DFT results

r2SCAN+rVV10 predicts that KCdRuCl6 (space group P312) has a mean Bader effective charge QB of K of 0.87 e, a mean Bader effective charge QB of Cd of 1.21 e, a mean Bader effective charge QB of Ru of 1.24 e and a mean Bader effective charge QB of Cl of -0.55 e. r²SCAN predicts that GdTc2P2 (space group #139) has a real part ε1 of the complex permittivity for 633 nm light of 7.1 and an imaginary permittivity ε″ at 633 nm of 14.